First-principles data

SnBa2Te3 (C2/c, no. 15), (001)-oriented surface, 4.5 Å slab by DFT-HSE06 → surface energy σ 0.37 J m⁻²
InNiY2 (P4/mmm, no. 123), (110)-oriented surface, 12.0 Å slab by MGGAC → mean density of states in a window of roughly ±0.2 eV centred on EF 0.644 states/eV per atom